Simulation summary

Task: estimate the LDA+SOC result for AuCu3-type YTl3 (space group #221).
Answer: average v_F 6.063 10⁵ m/s

Q: What does r²SCAN give for K2Ba2SbBi (space group #99)?
A: The mean atomic volume is 51 Å^3/atom.

Task: estimate the GGA-PBEsol result for CoC6N6H3 (space group #162) (remark: doubtful).
Answer: conduction-band effective mass 2.39 m₀

Task: estimate the r2SCAN+rVV10 result for TaMnAu6 (space group #12).
Answer: net magnetic moment μ 0.6 μ_B/atom